Formula	Method	Depth of the first electron [eV]	Relaxation energy of the first electron [eV]	Correlation energy U [eV]	Binding energy [eV]
Ta–VO–Sr complex (threefold O site) in HfO₂ at Δμ(O) = −1 eV	VASP (HSE06 single points, Freysoldt)	1.76	1.38	0.308	2.29